Simulation summary

r2SCAN meta-GGA predicts that the (101) face of Ru-Cu-Al compound RuCuAl₄ in P4/nbm (d_slab = 11.7 Å) has an E_vac − EF of 4.7 eV.